[rev-vdW-DF2] CH2CHCC on the (321) surface of molybdenum: Bader net charge Q_ads = -1.76 e, adsorbate-induced work function change, one adsorbate per 1.11 nm² = -0.19 eV, harmonic ν_max of the adsorbate = 3026 1/cm